formula & theory & Bader net charge Q$_{ads}$ [e] & ΔΦ upon adsorption (1 adsorbate per 1.02 nm²) [eV] & highest harmonic vibrational frequency of the adsorbate [cm-1] \\
\hline
BHCl adsorbed on the Ru (0001) facet & rev-vdW-DF2 & -0.23 & -0.14 & 1687 \\